DFT results

Calculations on GaNTi (R-3m) with r²SCAN yield a mass density of 5.08 g/cm³, an E_hull (compound itself excluded from the hull) of 365 meV atom⁻¹, an E_coh of 5.03 eV atom⁻¹ and a density of states at the Fermi level of 0.30 per eV per atom. Calculations on BaCoInO4 (P2_1/m) with r2SCAN+U yield a computed minimum vertical gap between the valence and conduction bands of 0.61 eV. Calculations on Re2Co21B6 (Fm-3m) with r²SCAN yield a largest site-resolved magnetic moment of 2.11 μB, a saturation magnetisation μ_0M_s of 0.99 T, an abs((N_↑ − N_↓)/(N_↑ + N_↓)) at EF of 56 % and a FM stabilisation energy against the most favourable competing order of 19 meV per magnetic atom. With r2SCAN+rVV10, we obtain for Cu2Pd3Te4 (P1) a cell volume per atom of 22.1 Å³/atom. Calculations on Cr4InSn3Ti8 (P-43m) with r²SCAN yield a mass density of 6.35 g/cm³, an E_hull (compound itself excluded from the hull) of 11 meV atom⁻¹, an E_coh of 4.23 eV atom⁻¹ and a density of states at the Fermi level of 0.42 per eV per atom. Calculations on the (001) surface of arsenious oxide (P-42_1c) with r2SCAN+rVV10 yield a VBM depth below vacuum of 6.41 eV. Calculations on MgO3Tc (R-3) with r²SCAN yield a modulus of rigidity (G) of 64 GPa and an E-modulus of 171 GPa. With DD-r2SCANH with spin-orbit coupling, we obtain for α-bismuth orthoniobate an excess of the smallest direct bandgap over the fundamental bandgap at the DD-r2SCANH level of 0.09 eV. Calculations on InPd2Pt2 (C2/c) with r2SCAN+DMFT at 600 K with a fixed double counting yield a relative DMFT spectral weight of the magnetic ions at the poorer gap edge (taken as 0 for no gap or a gap set by a wide band) of 0.00 %. With r²SCAN, we obtain for LiN4Ta3 (Pmma) an incompressibility of 292 GPa. Calculations on CuMn2S3 (Ibam) with r²SCAN yield a formation enthalpy of -0.75 eV atom⁻¹. With r2SCAN+U, we obtain for MnOF (P-421m) a computed bandgap of 0.21 eV. With r2SCANh, we obtain for Be3C2Mg (P6_3mc) a magnetization M of 0.00 μB per atom. Calculations on ZnAl2Si2 (P42/nmc) with r²SCAN yield a mass density of 2.95 g/cm³, an E_hull (compound itself excluded from the hull) of 139 meV atom⁻¹, an E_coh of 3.46 eV atom⁻¹ and a density of states at the Fermi level of 0.22 per eV per atom. With r2SCAN+rVV10, we obtain for Br3Cl3Cs2MnTl (I4/mmm) a magnetization M of 0.00 μB per atom. With HSE, we obtain for ordered Ba0.5Sr0.5ZrO3 (Cmmm) a cell volume per atom of 14.3 Å³/atom. With GW (G0W0@r2SCAN), we obtain for Ca2I3Sn (P3m1) (start: r²SCAN) a computed bandgap of 1.74 eV. With r²SCAN, we obtain for ordered Sr0.8Ca0.2FeO3 (P4/m) a formation enthalpy of -2.27 eV atom⁻¹. Calculations on Ca2O6TaW (P2_1/c) with r²SCAN yield an incompressibility of 184 GPa. Calculations on Mn3NRh (Amm2) with r²SCAN yield a magnetization M of 0.00 μB per atom. With r²SCAN, we obtain for Al2O5Ta (P1) a mass density of 6.73 g/cm³, an E_hull (compound itself excluded from the hull) of 62 meV atom⁻¹ and an E_coh of 6.77 eV atom⁻¹. Calculations on CoNbOs (Imma) with r²SCAN yield a cell volume per atom of 14.4 Å³/atom. With r²SCAN, we obtain for GaO4Sc3 (P2_1/m) a mass density of 3.90 g/cm³, an E_hull (compound itself excluded from the hull) of 271 meV atom⁻¹, an E_coh of 6.31 eV atom⁻¹ and a density of states at the Fermi level of 0.24 per eV per atom. With r²SCAN, we obtain for YNb3C3 (P1) a magnetization M of 0.00 μB per atom. Calculations on GeRh2Y3 (P2_1/m) with r²SCAN yield a cell volume per atom of 21.9 Å³/atom. Calculations on HfNiTe4 (P6_3/mmc) with r2SCAN+rVV10 yield a formation enthalpy of -0.52 eV atom⁻¹. With HSE, we obtain for Cs2Na2O11P2Tc2 (R32) a cell volume per atom of 15.9 Å³/atom. With r²SCAN, we obtain for CoFeGe4 (P4/nbm) a cell volume per atom of 14.2 Å³/atom. With r2SCAN+rVV10, we obtain for CrHfO5 (Pnnm) a mass density of 5.92 g/cm³, an E_hull (compound itself excluded from the hull) of 26 meV atom⁻¹ and an E_coh of 6.13 eV atom⁻¹. Calculations on CoN4VY2 (P2_1/c) with r²SCAN yield a cell volume per atom of 11.9 Å³/atom. With r²SCAN, we obtain for FeHf2N5Zr (Cmc2_1) a formation enthalpy of -1.44 eV atom⁻¹. With r²SCAN, we obtain for Rb3Ba7Ni5Ir5O30 (R3m) a magnetization M of 0.00 μB per atom.